First-principles data

formula  symmetry  method  remark  result
barium iridate  P6_3mc  DFT (r2SCAN)  doubtful: two programs disagree under PBEsol  extinction coefficient at 193 nm 1.290
zirconium titanate  Pmc2_1  DFT (r2SCAN)  doubtful: two programs disagree under PBEsol  extinction coefficient at 193 nm 1.123
indium tantalate  I4_1md  DFT (PBEsol)  doubtful: two programs disagree under PBEsol  extinction coefficient at 193 nm 1.254
In2GaN3  P31m  HLE17  doubtful  extinction coefficient at 193 nm 1.004
graphite (carbon)  P6_3/mmc  AK13  doubtful  extinction coefficient at 193 nm 0.573
Sr3Ta2O8  R-3m  hybrid DFT (HSE06)  doubtful: two programs disagree under PBEsol  extinction coefficient at 193 nm 0.039
MgCdTe2  P4/mmm  DFT (r2SCAN)  doubtful: two programs disagree under PBEsol  extinction coefficient at 193 nm 2.312
In2Ga2Te3S3  Cm  DFT-LDA  doubtful  extinction coefficient at 193 nm 2.334
Sc2VAsO8  I-4m2  hybrid DFT (HSE06)  doubtful: two programs disagree under PBEsol  extinction coefficient at 193 nm 0.516
Al6AsN5  P31m  DFT (PBEsol)  -  extinction coefficient at 193 nm 1.707; long-wavelength refractive index (mean over directions) 2.426; birefringence (extraordinary less ordinary index) 0.091
BaSrIr2O6  P3m1  DFT (r2SCAN)  doubtful: two programs disagree under PBEsol  extinction coefficient at 193 nm 1.579
InGaTe3  Cmc21  BEEF-vdW  doubtful  extinction coefficient at 193 nm 2.044